First-principles data

MACE-MPA-0 (machine-learned potential) gives Al₂AsSb [R3m, no. 160] a wavenumber of the lowest-lying optical phonon at the Brillouin zone centre (negative if imaginary) of 60.50 cm^-1. r2SCAN predicts that HfRu2B2 [I4/mmm] has a V/N of 12.0 Å³/atom.